Calculated properties

* Mn2InTaO6 [R3]: DFT-HSE06 magnitude of the largest Mn magnetic moment within atomic spheres 4.22 μ_B